[DFT-PBEsol] SrPd7 in Fm-3m: cell volume per atom = 15.9 A^3/atom